Simulation summary

When the breaking of the Si-Si bond by HF in aqueous solution (SiGe modeled as the cluster Si(OH)₃-Si(SiH₃)(GeH₃)₂) (3 further explicit waters, etchant at 1 mol/L, associative path) is calculated with ωB97M-V/C-PCM//B3LYP-D4 (remark: this method missed its lab check), the Gibbs free energy of the reactant complex relative to the separated reactants at 25 °C is 26.1 kJ mol⁻¹, the relative Gibbs energy of TS1 (Si-F bond forming and H transfer, 25 °C, separated reactants taken as zero) is 66.8 kJ mol⁻¹, the G_rel of the 1st intermediate (adduct, T = 25 °C, referenced to separated reactants) is 42.2 kJ mol⁻¹, the relative Gibbs energy of TS2 (Si-Si cleavage, 25 °C, separated reactants = 0) is 64.5 kJ mol⁻¹, the relative free energy of the bond-cleaved second intermediate bearing a new group on its center (25 °C, sum of isolated reactants set to zero) is 47.4 kJ mol⁻¹ and the relative free energy of the product complex (PC) at 25 °C, with the sum of the isolated reactants set to zero is -90.1 kJ mol⁻¹.
When a Ga atom (neighbours O at 1.83, 1.90 and 1.93 Å; H at 1.54 Å; nearest metal Zn at 2.82 Å; 1.54 Å from the defect) at an O vacancy holding one H (charge +1; as H on metal; the missing O was bonded to 1 In and 2 Ga; nearest metals Ga at 1.7 Å, In at 2.7 Å, Ga at 2.9 Å, Ga at 3.0 Å and Zn at 3.1 Å) in amorphous In-Ga-Zn oxide (In:Ga:Zn = 1:2:1) is calculated with r²SCAN (remark: not checked against measurements; a learned potential made the glass; without the cell's charged background, about 0.2 eV higher per unit of positive charge; with the core hole its sign may differ), the initial-state Ga 1s core-level shift (CLS) from the mean Ga binding energy in the defect-free film is 0.01 eV and the initial-state chemical shift of the Ga 1s XPS binding energy from the same atom's defect-free value is 0.05 eV.
We ran r²SCAN on rutile GeO₂:W (P42/mnm) with W_Ge on 6.25% of Ge sites, 2.2×10²¹ cm⁻³ (periodic array of neutral dopants, at the undoped r2SCAN lattice, site symmetry mmm, no spin-orbit coupling) (remark: not checked against measurements; another form is close in energy, and other methods may prefer it; one dopant per cell can't show mixed charge states; dopant states pin the Fermi level, so the carrier count is an estimate) and found that its free-electron density normalized to the dopant density (n/N_dop) is 0.02.
When a Ti(Zr)-La(Zr) pair in monoclinic ZrO₂ in P2₁/c, no. 14 (charge 0, spin 1/2, about C1 symmetry, nucleus: Zr with 7 O at 2.01 to 2.35 Å, 2.16 Å from the atom with the most spin) is calculated with PBEsol on HSE06 geometries (remark: a lower, rearranged state exists; the isotropic part lacks core polarization), the ⁹¹Zr dipolar hyperfine term T (A∥ = a_iso + 2T) is -0.80 MHz.
When the reaction Se-Se + HCl → Se-Cl + H-Se of one molecule with one Se-Se bond in a-GeSe₂ (at one 2.35 Å bond picked as typical, with the attacked Se bonded to 1 Se and 1 Ge, and the leaving Se to 1 Se and 1 Ge at an angle of 99° to the bond) is calculated with r2SCAN+rVV10 (remark: a learned potential made the glass), the ZPE correction to the energy of the unreacted molecule next to the bond (relative to the free gas and bare glass) is 0.03 eV and the zero-point energy correction to the reaction energy (relative to the free gas and the empty glass) is 0.02 eV.
When gaseous SeBr (name: selenium monobromide) is calculated with binary-encounter-Bethe (BEB) theory on G0W0 levels//ωB97X-D3(BJ) (remark: not checked against measurements), the electron kinetic energy at the ionisation cross-section peak (E_peak) is 58 eV.
When an O atom (bonded to 4 Hf at 2.15 to 2.27 Å; 2.5 Å from the defect's centre; 1.3 Å into the amorphous HfO2 from the SiO2/HfO2 interface nearest the channel's upper face) at an O vacancy (charge 0; 1.0 Å into the amorphous SiO2 from the SiO2/HfO2 interface nearest the channel's upper face) in a stack of HfO₂ on SiO₂/Si(110) is calculated with PBEsol ΔSCF on HSE06 geometries (remark: atoms' shifts narrowly missed their lab check; one small model of the interface; includes this model's interface dipole), the O 1s XPS chemical shift from the mean line inside the amorphous SiO₂ on the top face of the channel in the defect-free stack is -1.07 eV, the initial-state (ground-state) contribution to the O 1s CLS vs. the mean line in defect-free amorphous SiO₂ on the upper face of the channel is 0.14 eV and the final-state contribution to the O 1s core-level shift, referenced to the mean line in the defect-free amorphous SiO₂ on the channel's upper face is -1.21 eV.
When a K(Pb) center in galena (PbS) (with the pure elements as reservoirs) is calculated with HSE (remark: not checked against measurements), the E_form (EF at midgap) is -1.30 eV, the energetically most favorable charge state, Fermi level halfway between VBM and CBM is -1 e and the formation energy at the VBM for charge state -1 is -0.90 eV.
When a Cr(Ga) center in zincblende GaP in F4̄3m, no. 216 (charge 0, spin 3/2, about C3v symmetry, nucleus: P with 3 Ga at 2.35 to 2.38 Å and 1 Cr at 2.36 Å, 2.36 Å from the atom with the most spin, mean of 3 alike) is calculated with DD-PBE0 on HSE06 geometries, the integrated spin magnetization in the atom's Voronoi volume is -0.083 electrons.
We ran r2SCAN+rVV10 on V/Li co-substituted rutile TiO₂ (3 V and 1 Li per 16 f.u., each replacing one Ti) (lowest arrangement found, stress-free, space group P1, the ideal rutile cell's axes a ≤ b) (remark: this method missed its lab check; functionals disagree on whether it's polar; the cell is polar, so this may be a frozen ferroelectric's response; undoped rutile TiO2 comes out much too soft) and found that its wavenumber of the soft transverse optical phonon polarised along a is 27 cm⁻¹, its soft-mode frequency ωs in the b direction is 27 cm⁻¹, its wavenumber of the soft transverse optical phonon polarised along c is 88 cm⁻¹, its ratio of the soft-mode dielectric strength to the ionic permittivity along a is 0.74, its relative weight of the soft mode in the phonon part of the permittivity (E ∥ b) is 0.75 and its fractional soft-mode contribution to ε_ion along c is 0.26.
When the O-site F dopant in low-density a-InGaZnO₄ (5.53 g/cc) (at an O site originally bonded to In at 2.13 Å, In at 2.16 Å, In at 2.22 Å, In at 2.34 Å) is calculated with HSE (remark: a learned potential made the glass; not checked against measurements; one site in one model), the Fermi level, counted upwards from the conduction band minimum, at which the ion takes two electrons and parts into a neutral O vacancy and a distant ion (charge +1) is 0.20 eV.
We ran r2SCAN ΔSCF on r2SCAN+rVV10 geometries on a C atom (in C4H12InN2; bonded to 3 H and N; C-N 1.46 Å; one of 2 alike) of the adsorbed product of the step O-H* + In(NMe2)3 → O-In(NMe2)2* + HNMe2 on (0001) face of wurtzite-structure ZnO after hydroxylation, carrying 5.6 OH bridges per nm² (coverage 0.92 per nm²) (remark: not checked against measurements; the slab has an unscreened polarization field; the product may have lower forms) and found that its core-level C 1s binding-energy shift (relative to C bonded to 3 H and N in gaseous In(NMe2)3) is -2.19 eV, its initial-state part of the C 1s shift (relative to C bonded to 3 H and N in gaseous In(NMe2)3) is -0.91 eV and its final-state (screening) part of the C 1s shift (relative to C bonded to 3 H and N in gaseous In(NMe2)3) is -1.28 eV.
When CH₃Br on a ScSi(010) surface terminated by both Sc and Si atoms (indexed with c < a < b) is calculated with RPBE//rev-vdW-DF2 (remark: the same calculation in rev-vdW-DF2 missed its lab check on binding energies), the Gibbs free energy change on adsorption (harmonic) at 200 °C and 10 Pa is 0.90 eV, the Gibbs free energy change on adsorption (harmonic) at 300 °C and 10 Pa is 1.11 eV and the Gibbs free energy change on adsorption (harmonic) at 400 °C and 10 Pa is 1.32 eV.
When the reaction Ir(CH2CHCHCH2)(Cp)* → Ir(CH2CHCCH2)(Cp)* + H* on Ir(111) precovered with 5.6 NH per nm² (1.61 nm² cell) is calculated with optB88-vdW//rev-vdW-DF2 (remark: the same calculation in rev-vdW-DF2 missed its lab check on clean surfaces' barriers; the layer has a lower arrangement that the search missed; counts from the reactant's rearranged layer; the top may be too high, as its layer is in a higher form than the reactant's; the search may have missed a lower arrangement of the layer; any barrier to entering the layer is left out), the transition-state energy referenced to the vapour-phase reactant is 0.17 eV.
We ran r2SCAN+rVV10 on the reaction BCl3(g) → BCl2* + Cl* (dissociative adsorption; BCl2 goes to the Ge rest atom and Cl to the Ge adatom) at an adatom and the nearest rest atom (bare Ge and bare Ge) on bare Ge(111)-(2×2) surface with adatoms (1.66 nm² cell) (remark: not checked against measurements) and found that its adsorption energy before reaction, E(adsorbed) − E(separated) is -1.00 eV and its product energy referenced to the separated reactants is -0.97 eV.
When the band of the antisymmetric Hf-O stretch of O bonded to three Hf (mixed with the skeletal bend at Hf bonded to seven O; antisymmetric Hf-O stretch of O bonded to two Hf; one mode per cell) at the reacting site before the step (O)2HfCl2* + H2O → (O)2HfCl(OH)* + HCl (earlier: HfCl4 binds at O-H and loses Cl as HCl, then the grafted group loses Cl as HCl to another O-H) on hydroxylated m-HfO₂(1̄11) with 2.3 terminal and 2.3 bridging OH groups per nm² (1.3 nm² cell) is calculated with r2SCAN+rVV10 (remark: not checked against measurements; less sure, as it couples to atoms that were held), the absolute IR intensity A per cell (E-field perpendicular to the surface) is 21 km/mol.
When CH₃CH(CH₃)NCCH₃* decomposition to CH₃CH(CH₃)NCCH₂* + H* on NiSi(010) is calculated with non-spin-polarized r2SCAN+rVV10//rev-vdW-DF2 in VASP (remark: the same calculation in rev-vdW-DF2 missed its lab check; these minima needn't be the lowest), the forward reaction barrier relative to the local minimum directly before the TS is 0.913 eV and the intrinsic reverse barrier from the local minimum adjoining the transition state on the product side is 0.343 eV.
When an F atom (in F2S, which has no bond to the surface; bonded to S; one of 2 alike) of reacted SF4 (split into F2S (with no bond to the surface) and 2 × F (on Si)) on Cl-terminated Si(100)-(2×1) (one Cl per dimer atom) (coverage 0.85 per nm²) is calculated with PBEsol ΔSCF on r2SCAN+rVV10 geometries (remark: not checked against measurements; other products may be lower; less sure, as electrons probably drifted into a level that the hole pulls down), the F 1s core-electron binding-energy shift relative to molecular SF₄ in the gas phase, F bound to S, mean over 4 atoms is -1.98 eV.
When a surface Si atom (bonded to 2 Ge, and to O and Ru of the adsorbate; 0.1 Å below the adsorbate-free surface's top heavy atom) beside reacted RuO4 (split into ORu (on Ge and Si), 2 × O (on Ge and Si) and O (on Si)) on clean, dimerized Si₀.₅Ge₀.₅(100) with p(2x2) dimer buckling (coverage 0.82 per nm²) is calculated with r2SCAN ΔSCF on r2SCAN+rVV10 geometries (remark: its lab check passed, but had no case like this; one random arrangement of the alloy; other products may be lower), the EB(Si 2p3/2) (adsorbate-free surface E_vac = 0, calibrated to one experimental line) is 105.24 eV, the ΔEB(Si 2p3/2) relative to the substrate line is 1.03 eV, the Si 2p3/2 XPS shift due to initial-state effects, measured from the substrate's own peak is 0.87 eV and the final-state contribution to the Si 2p3/2 core-level shift relative to the substrate peak is 0.16 eV.
We ran PBEsol on HSE06 geometries on Ag on Ti's site in rutile TiO2 in P42/mnm (charge 0, spin 1/2, about D2h symmetry, nucleus: O with 2 Ti at 1.89 to 1.90 Å and 1 Ag at 2.09 Å, 2.09 Å from the atom with the most spin, mean of 2 alike) (remark: this charge is never the stable one) and found that its ¹⁷O isotropic hyperfine coupling constant is -70.5 MHz, its anisotropic ¹⁷O hyperfine coupling constant b (A∥ = a + 2b) is -22.8 MHz, its ¹⁷O NQCC is -4.77 MHz and its integrated spin magnetization in the atom's Voronoi volume is 0.155 electrons.
We ran G0W0@ωB97X-D3(BJ)//ωB97X-D3(BJ) on gaseous Ge(NCO)4 (name: tetrakis(isocyanato)germane) and found that its electron binding energy of occupied level 7, numbered downward from the highest with degenerate levels taken together is 18.1 eV and its electron binding energy of occupied level 8, numbered downward from the highest with degenerate levels taken together is 18.9 eV.
When a Zn atom (bonded to 4 O at 1.92 to 2.02 Å) (the higher in coupling of 2 such) in amorphous ternary oxide containing indium and zinc in a mole ratio of 1 to 5 (defect-free, quenched sample 5) is calculated with r2SCAN with semicore states (remark: such values missed their lab check; a learned potential made the glass), the ⁶⁷Zn quadrupole coupling constant (C_Q) is -15.9 MHz.
When the reaction Co(iPr-amd)2* → Co(CH3CH(CH3)NC(CH3)NC(CH3)CH3)(iPr-amd)* + H* on Co/Si-terminated CoSi(100) precovered with 2.6 CH3 per nm² (1.56 nm² cell, iPr-amd: N,N'-diisopropylacetamidinate) is calculated with rev-vdW-DF2 (remark: this method missed its lab check on clean surfaces' barriers; the barrier may be far too high, as the path may not begin at the reactant's lowest pose; it binds differently on the clean surface), the ΔΔE_TS (covered − clean, each vs. gas phase) is 1.29 eV.
When a-Al₂O₃/a-SiO₂ interface with a nearby oxygen vacancy (0.9 Å into the amorphous SiO2 from interface 1, total charge 0, reaction: Si-Si + a free H atom → Si• + H-Si, or a bridge of H) is calculated with r2SCAN+rVV10 (remark: one path at one site in one model; the start is hardly a minimum; the reactants have a lower arrangement; not checked against measurements), the relative energy of the initial state, neutral site plus free H atom as reference is -0.14 eV.
When Ag/Cu(110) (single adatom, 3% biaxial compression) is calculated with RPBE (remark: the same calculation in r2SCAN+rVV10 missed its lab check on metal adatoms), the ΔE_ads from the free atom (negative = exothermic) is -2.055 eV.
When the elementary step H₂O₂_ad → 2 OH_ad on Rh(111) with a Cl precoverage of 6.0 × 10¹⁴ atoms/cm² (1.01 nm² cell) is calculated with harmonic transition-state theory on optB88-vdW//rev-vdW-DF2 (remark: the same calculation in rev-vdW-DF2 missed its lab check on clean surfaces' barriers; the saddle has no imaginary mode on a rigid slab; any barrier to entering the layer is left out; the saddle is mainly another motion than the bond's breaking), the log10 of the reactive uptake coefficient at 300 °C, excluding site blocking by the layer is 0.0.
We ran PBEsol on HSE06 geometries on a Vac(C)-O(C) pair in diamond (C) (charge +1, spin 1/2, about Cs symmetry, nucleus: C with 4 C at 1.53 to 1.55 Å, 2.42 Å from the atom with the most spin, mean of 2 alike, the higher in isotropic coupling's size of 2 such) (remark: may be spin-contaminated) and found that its isotropic ¹³C hyperfine coupling constant is 23.5 MHz, its b(¹³C) (where A∥ = a + 2b) is 3.89 MHz and its integrated spin magnetization in the atom's Voronoi volume is 0.030 electrons.
We ran r2SCAN+rVV10//rev-vdW-DF2 on the surface step Ni(CO)* → Ni* + CO* on the Si-terminated (111) facet of NiSi₂ at 10.4 Si/nm² precoverage (1.15 nm² cell) (remark: the same calculation in rev-vdW-DF2 missed its lab check on clean surfaces' barriers; the surface itself rearranges; it binds differently on the clean surface; the clean surface's value is doubtful) and found that its ΔΔE_TS (covered − clean, each vs. gas phase) is 0.46 eV.
We ran r2SCAN+rVV10 on r2SCAN geometries on a single interstitial W atom in a-Si₂N₂O (charge +1, Fermi level at mid-gap, mean over cells' lowest sites) (remark: not checked against measurements; a learned potential made the glass; the guest binds to a flaw of the glass in some cells) and found that its E_sol (ref. bulk W) is 3.77 eV and its dissolution energy with respect to a free W atom is -4.58 eV.
We ran GGA-PBEsol on layered hexagonal (held flat) GaN with Zn on 16.7% of the cation sites and Ge on 16.7% of the cation sites (stress-free, one quasi-random Ga32Zn8Ge8N48 cell) (remark: not checked against measurements) and found that its unit-cell edge length a is 3.311 Å and its lattice parameter c is 4.720 Å.
We ran PBEsol on HSE06 geometries on vanadium (V, which isn't a vacancy) on Si's site next to interstitial C in 4H-SiC in P63mc (4H polytype, charge +2, spin 1/2, on the quasi-cubic site of Si, about Cs symmetry, nucleus: C with 2 C at 1.44 to 1.46 Å and 1 V at 1.78 Å, part of the defect, 1.78 Å from the atom with the most spin) and found that its isotropic ¹³C hyperfine coupling constant is 15.0 MHz, its b(¹³C) (where A∥ = a + 2b) is 19.4 MHz and its integrated spin magnetization in the atom's Voronoi volume is 0.196 electrons.
We ran HSE06 on r2SCAN+rVV10 geometries on an α-In₂Se₃-type single layer of AlInSe₂Te whose five atomic planes run Se, Al, Te, In, Se from the bottom up (the polar form is the one with its fourfold metal below, in the reversed form with its fourfold metal above, on the polar form's lattice) (remark: not checked against measurements) and found that its calculated band-gap energy is 1.20 eV.